DFT results

According to r2SCAN, the Al_Si substitutional defect near the Si3N4/Al0.25Ga0.75N interface, polar-face model (0.8 Å into the amorphous Si3N4 from interface 2, the N face, (000-1), of Al0.25Ga0.75N against Si3N4, at a site bonded to 4 N) (remark: one site in one model; shallow levels aren't counted) has a stable charge state q for E_F anywhere in the Al0.25Ga0.75N band gap of -1 e.
According to TASK, substitutional Si on the Ga site near the interface of Al2O3 on Al0.25Ga0.75N(0001) (in the Al0.25Ga0.75N, 3.4 Å away from interface 1 with Al2O3, gallium face (0001)) (remark: one site in one model; shallow levels aren't counted) has a stable charge state q for E_F anywhere in the Al0.25Ga0.75N band gap of 1 e.